Computed values

Calculations on Ga5N3Se2S [Pmm2, no. 25] with r²SCAN yield a cell volume per atom of 15.8 Å3/atom.
With HSE06, we obtain for a Zr8NO2(10-10) slab [P-3m1, no. 164] (11.7 Å thin film) (remark: doubtful: it includes the strain energy of another functional's geometry) a specific surface energy of 1.60 J/m^2.